1. BaPtAl3 (space group I4mm): isotropic Eliashberg theory in r2SCAN r2SCAN-based critical temperature within the isotropic Migdal–Eliashberg formalism 0.9 K